{"compound": "neodymium ditelluride", "space_group": "P4/nmm", "method": "r2SCAN+rVV10", "elongation of the crystal's equilibrium form": 1.04, "flatness of the equilibrium crystal habit": 1, "surface energy weighted by Wulff facet area fractions [J/m^2]": 0.53, "formation energy ΔEf for a 5 nm crystallite [eV/atom]": -1.357, "relative area of the {001} form in the equilibrium morphology [%]": 19}
{"compound": "orthorhombic lanthanum gallate", "method": "DFT-r2SCAN", "elongation of the crystal's equilibrium form": 1.03, "flatness of the equilibrium crystal habit": 1.07, "area fraction of the dominant facet family in the Wulff shape [%]": 49, "surface energy weighted by Wulff facet area fractions [J/m^2]": 1.30, "formation energy ΔEf for a 5 nm crystallite [eV/atom]": -2.844, "equilibrium morphology sphericity": 0.95}
{"compound": "beta-Si3N4", "space_group": "P63/m", "measured": "Si3N4 (phase not stated): mean surface energy 1.8 J/m² (clean powder)", "method": "DFT-r2SCAN", "remark": "with most of the surface rearranged", "elongation of the crystal's equilibrium form": 1.37, "flatness of the equilibrium crystal habit": 1, "area fraction of the dominant facet family in the Wulff shape [%]": 59, "surface energy weighted by Wulff facet area fractions [J/m^2]": 2.49, "formation energy ΔEf for a 5 nm crystallite [eV/atom]": -1.073, "equilibrium morphology sphericity": 0.92}
{"compound": "Zr4Si5Se", "space_group": "Cmcm", "method": "DFT-r2SCAN", "elongation of the crystal's equilibrium form": 1.14, "flatness of the equilibrium crystal habit": 4.6, "area fraction of the dominant facet family in the Wulff shape [%]": 70, "surface energy weighted by Wulff facet area fractions [J/m^2]": 0.61, "formation energy ΔEf for a 5 nm crystallite [eV/atom]": -0.755, "equilibrium morphology sphericity": 0.62}
{"compound": "Sc4SeS3", "space_group": "Cmmm", "method": "DFT-r2SCAN", "elongation of the crystal's equilibrium form": 1, "flatness of the equilibrium crystal habit": 1.01, "area fraction of the dominant facet family in the Wulff shape [%]": 66, "surface energy weighted by Wulff facet area fractions [J/m^2]": 0.61, "formation energy ΔEf for a 5 nm crystallite [eV/atom]": -1.934, "equilibrium morphology sphericity": 0.81}
{"compound": "La2Zn2O5", "space_group": "Pnma", "method": "DFT-r2SCAN", "elongation of the crystal's equilibrium form": 1.08, "flatness of the equilibrium crystal habit": 1.16, "area fraction of the dominant facet family in the Wulff shape [%]": 42, "surface energy weighted by Wulff facet area fractions [J/m^2]": 1.00, "formation energy ΔEf for a 5 nm crystallite [eV/atom]": -2.607, "equilibrium morphology sphericity": 0.91}
{"compound": "Sc5Si3", "space_group": "P6_3/mcm", "method": "DFT-r2SCAN", "elongation of the crystal's equilibrium form": 1, "flatness of the equilibrium crystal habit": 1.24, "area fraction of the dominant facet family in the Wulff shape [%]": 27, "surface energy weighted by Wulff facet area fractions [J/m^2]": 1.56, "formation energy ΔEf for a 5 nm crystallite [eV/atom]": -0.572, "equilibrium morphology sphericity": 0.97}
{"compound": "Sc3Hf5N8", "space_group": "R-3m", "method": "DFT-r2SCAN", "elongation of the crystal's equilibrium form": 1, "flatness of the equilibrium crystal habit": 1, "surface energy weighted by Wulff facet area fractions [J/m^2]": 1.60, "formation energy ΔEf for a 5 nm crystallite [eV/atom]": -1.891}
{"compound": "RbGe4Nb16Te16", "space_group": "Pm", "method": "r2SCAN+rVV10", "elongation of the crystal's equilibrium form": 6.58, "flatness of the equilibrium crystal habit": 1.1, "area fraction of the dominant facet family in the Wulff shape [%]": 35, "surface energy weighted by Wulff facet area fractions [J/m^2]": 0.23, "formation energy ΔEf for a 5 nm crystallite [eV/atom]": -0.558, "equilibrium morphology sphericity": 0.65}
{"compound": "Ti8CdB14Sb", "space_group": "P-3m1", "method": "DFT-r2SCAN", "elongation of the crystal's equilibrium form": 1, "area fraction of the dominant facet family in the Wulff shape [%]": 97, "equilibrium morphology sphericity": 0.15}
{"compound": "Sc3SbO7", "space_group": "C2221", "method": "DFT-r2SCAN", "elongation of the crystal's equilibrium form": 1.16, "flatness of the equilibrium crystal habit": 1.12, "area fraction of the dominant facet family in the Wulff shape [%]": 57, "surface energy weighted by Wulff facet area fractions [J/m^2]": 1.10, "formation energy ΔEf for a 5 nm crystallite [eV/atom]": -2.987, "equilibrium morphology sphericity": 0.86}
{"compound": "hcp magnesium", "space_group": "P6_3/mmc", "measured": "mean surface energy 0.79 J/m²", "method": "r2SCAN+rVV10", "elongation of the crystal's equilibrium form": 1, "flatness of the equilibrium crystal habit": 1.07, "area fraction of the dominant facet family in the Wulff shape [%]": 48, "surface energy weighted by Wulff facet area fractions [J/m^2]": 0.79, "formation energy ΔEf for a 5 nm crystallite [eV/atom]": 0.138, "equilibrium morphology sphericity": 0.94}
{"compound": "Nb3Se8Br4", "space_group": "C2/m", "method": "r2SCAN+rVV10", "elongation of the crystal's equilibrium form": 1.72, "flatness of the equilibrium crystal habit": 1.71, "area fraction of the dominant facet family in the Wulff shape [%]": 36, "surface energy weighted by Wulff facet area fractions [J/m^2]": 0.17, "formation energy ΔEf for a 5 nm crystallite [eV/atom]": -0.740, "equilibrium morphology sphericity": 0.81}
{"compound": "Sr2Nb5O9", "space_group": "P4/mmm", "method": "DFT-r2SCAN", "elongation of the crystal's equilibrium form": 1, "flatness of the equilibrium crystal habit": 1.15, "area fraction of the dominant facet family in the Wulff shape [%]": 41, "surface energy weighted by Wulff facet area fractions [J/m^2]": 1.37, "formation energy ΔEf for a 5 nm crystallite [eV/atom]": -2.641, "equilibrium morphology sphericity": 0.89}
{"compound": "TaW7", "space_group": "Im-3m", "method": "r2SCAN+rVV10", "elongation of the crystal's equilibrium form": 1, "flatness of the equilibrium crystal habit": 1, "area fraction of the dominant facet family in the Wulff shape [%]": 52, "surface energy weighted by Wulff facet area fractions [J/m^2]": 3.99, "formation energy ΔEf for a 5 nm crystallite [eV/atom]": 0.440, "equilibrium morphology sphericity": 0.96}
{"compound": "Ti6GaC5Sb", "space_group": "P-3m1", "method": "DFT-r2SCAN", "elongation of the crystal's equilibrium form": 1, "area fraction of the dominant facet family in the Wulff shape [%]": 97, "equilibrium morphology sphericity": 0.14}
{"compound": "RbIn2Te4", "space_group": "C2/m", "method": "r2SCAN+rVV10", "elongation of the crystal's equilibrium form": 1.59, "flatness of the equilibrium crystal habit": 1.27, "area fraction of the dominant facet family in the Wulff shape [%]": 27, "surface energy weighted by Wulff facet area fractions [J/m^2]": 0.27, "formation energy ΔEf for a 5 nm crystallite [eV/atom]": -0.531, "equilibrium morphology sphericity": 0.88}
{"compound": "α-TeO2", "space_group": "P41212", "method": "r2SCAN+rVV10", "elongation of the crystal's equilibrium form": 1.11, "flatness of the equilibrium crystal habit": 1, "area fraction of the dominant facet family in the Wulff shape [%]": 95, "surface energy weighted by Wulff facet area fractions [J/m^2]": 0.54, "formation energy ΔEf for a 5 nm crystallite [eV/atom]": -1.053, "equilibrium morphology sphericity": 0.87}
{"compound": "Cs2CuTaSe4", "space_group": "P2/c", "method": "r2SCAN+rVV10", "elongation of the crystal's equilibrium form": 2.36, "flatness of the equilibrium crystal habit": 1.24, "area fraction of the dominant facet family in the Wulff shape [%]": 32, "surface energy weighted by Wulff facet area fractions [J/m^2]": 0.27, "formation energy ΔEf for a 5 nm crystallite [eV/atom]": -1.076, "equilibrium morphology sphericity": 0.82}
{"compound": "In17N12", "space_group": "P-4m2", "method": "r2SCAN+rVV10", "elongation of the crystal's equilibrium form": 1, "flatness of the equilibrium crystal habit": 2.29, "area fraction of the dominant facet family in the Wulff shape [%]": 56, "surface energy weighted by Wulff facet area fractions [J/m^2]": 0.95, "formation energy ΔEf for a 5 nm crystallite [eV/atom]": 0.068, "equilibrium morphology sphericity": 0.78}
{"compound": "Co9Ge4B2", "space_group": "I-42m", "method": "DFT-r2SCAN", "elongation of the crystal's equilibrium form": 1.05, "flatness of the equilibrium crystal habit": 1, "area fraction of the dominant facet family in the Wulff shape [%]": 33, "surface energy weighted by Wulff facet area fractions [J/m^2]": 1.76, "formation energy ΔEf for a 5 nm crystallite [eV/atom]": 0.043, "equilibrium morphology sphericity": 0.94}
{"compound": "MgHf4N5", "space_group": "I4/m", "method": "DFT-r2SCAN", "elongation of the crystal's equilibrium form": 1.02, "flatness of the equilibrium crystal habit": 1, "surface energy weighted by Wulff facet area fractions [J/m^2]": 1.68, "formation energy ΔEf for a 5 nm crystallite [eV/atom]": -1.652, "equilibrium morphology sphericity": 0.81}
{"compound": "CdSb2", "space_group": "I4_122", "method": "r2SCAN+rVV10", "elongation of the crystal's equilibrium form": 1.16, "flatness of the equilibrium crystal habit": 1, "area fraction of the dominant facet family in the Wulff shape [%]": 63, "surface energy weighted by Wulff facet area fractions [J/m^2]": 0.49, "formation energy ΔEf for a 5 nm crystallite [eV/atom]": 0.087, "equilibrium morphology sphericity": 0.95}
{"compound": "SnGe3O8", "space_group": "Immm", "method": "DFT-r2SCAN", "elongation of the crystal's equilibrium form": 1.39, "flatness of the equilibrium crystal habit": 1.04, "area fraction of the dominant facet family in the Wulff shape [%]": 24, "surface energy weighted by Wulff facet area fractions [J/m^2]": 1.29, "formation energy ΔEf for a 5 nm crystallite [eV/atom]": -1.686, "equilibrium morphology sphericity": 0.94}
{"compound": "La4Rh2Au", "space_group": "I-42d", "method": "r2SCAN+rVV10", "elongation of the crystal's equilibrium form": 1.09, "flatness of the equilibrium crystal habit": 1, "area fraction of the dominant facet family in the Wulff shape [%]": 32, "surface energy weighted by Wulff facet area fractions [J/m^2]": 1.02, "formation energy ΔEf for a 5 nm crystallite [eV/atom]": -0.510, "equilibrium morphology sphericity": 0.97}
{"compound": "Mg2SnSiP4", "space_group": "I-4", "method": "r2SCAN+rVV10", "elongation of the crystal's equilibrium form": 1.02, "flatness of the equilibrium crystal habit": 1, "area fraction of the dominant facet family in the Wulff shape [%]": 41, "surface energy weighted by Wulff facet area fractions [J/m^2]": 1.01, "formation energy ΔEf for a 5 nm crystallite [eV/atom]": -0.275, "equilibrium morphology sphericity": 0.95}
{"compound": "LiHf4Ta14Re16Bi4", "space_group": "Amm2", "method": "DFT-r2SCAN", "remark": "with most of the surface rearranged", "elongation of the crystal's equilibrium form": 1, "flatness of the equilibrium crystal habit": 10.35, "area fraction of the dominant facet family in the Wulff shape [%]": 84, "surface energy weighted by Wulff facet area fractions [J/m^2]": 0.57, "equilibrium morphology sphericity": 0.43}
{"compound": "Fe6GaSb3", "space_group": "P4/mmm", "method": "DFT-r2SCAN", "elongation of the crystal's equilibrium form": 1, "flatness of the equilibrium crystal habit": 7.09, "area fraction of the dominant facet family in the Wulff shape [%]": 78, "surface energy weighted by Wulff facet area fractions [J/m^2]": 0.27, "formation energy ΔEf for a 5 nm crystallite [eV/atom]": 0.162, "equilibrium morphology sphericity": 0.51}
{"compound": "Sc4ZrN4", "space_group": "I4/m", "method": "DFT-r2SCAN", "elongation of the crystal's equilibrium form": 1, "flatness of the equilibrium crystal habit": 1.07, "area fraction of the dominant facet family in the Wulff shape [%]": 64, "surface energy weighted by Wulff facet area fractions [J/m^2]": 1.46, "formation energy ΔEf for a 5 nm crystallite [eV/atom]": -1.721, "equilibrium morphology sphericity": 0.82}
{"compound": "potassium dititanate", "space_group": "C2/m", "method": "DFT-r2SCAN", "elongation of the crystal's equilibrium form": 1.48, "flatness of the equilibrium crystal habit": 1.35, "area fraction of the dominant facet family in the Wulff shape [%]": 37, "surface energy weighted by Wulff facet area fractions [J/m^2]": 0.54, "formation energy ΔEf for a 5 nm crystallite [eV/atom]": -2.841, "equilibrium morphology sphericity": 0.86}
{"compound": "YScO3", "space_group": "Pnma", "method": "DFT-r2SCAN", "elongation of the crystal's equilibrium form": 1.04, "flatness of the equilibrium crystal habit": 1.04, "area fraction of the dominant facet family in the Wulff shape [%]": 63, "surface energy weighted by Wulff facet area fractions [J/m^2]": 1.40, "formation energy ΔEf for a 5 nm crystallite [eV/atom]": -3.714, "equilibrium morphology sphericity": 0.93}
{"compound": "ScHf3N4", "space_group": "Pm-3m", "method": "DFT-r2SCAN", "elongation of the crystal's equilibrium form": 1, "flatness of the equilibrium crystal habit": 1, "area fraction of the dominant facet family in the Wulff shape [%]": 100, "surface energy weighted by Wulff facet area fractions [J/m^2]": 1.62, "formation energy ΔEf for a 5 nm crystallite [eV/atom]": -1.833, "equilibrium morphology sphericity": 0.81}